Q: What does HSE06 give for interstitial F in MgAl2O4 spinel (Fd-3m)?
A: The distance between F and its nearest neighbor Mg in the -1 charge state is 1.77 Å.